Computed values

[SevenNet-0 (machine-learned potential)] YCd2PO6 [R-3]: shear modulus (Hill average) = 69.41 GPa, Young's modulus (Hill average) = 182.3 GPa, Poisson's ratio (Hill average) = 0.313, longitudinal speed of sound in a polycrystal = 6.350 km/s, transverse speed of sound in a polycrystal = 3.312 km/s, elastic Debye temperature = 487.9 K